{"compound": "Ho₅TeS₄", "space_group": "No. 166", "method": "r2SCAN+rVV10", "hyperbolic bandwidth [eV]": 0.00, "CIELAB chroma": 39, "lightness L*": 82, "red–green coordinate a*": 3, "b* (yellowness/blueness)": 38.7, "minimum ħω_p over polarizations [eV]": 2.73}
{"compound": "La2AsI2", "space_group": "P-3m1", "method": "rev-vdW-DF2", "theoretical band gap [eV]": 0.00}
{"compound": "Ti₂Ta₃Mo₄", "space_group": "No. 139", "method": "DFT (r2SCAN)", "net spin moment [μB per atom]": 0.00}
{"compound": "Y₄SbSe₃", "space_group": "No. 166", "method": "DFT (r2SCAN)", "signed spin polarisation of the current (majority +, minority −) [%]": 0.00, "smallest principal value of the plasma frequency tensor [eV]": 3.90, "ħω_p (largest principal component) [eV]": 4.76, "ρλ figure of merit [10⁻¹⁶ Ω m²]": 18.3, "minimum ρλ over the transport axes [10⁻¹⁶ Ω m²]": 16.4, "ρ_0λ along the worst transport axis [10⁻¹⁶ Ω m²]": 23.6}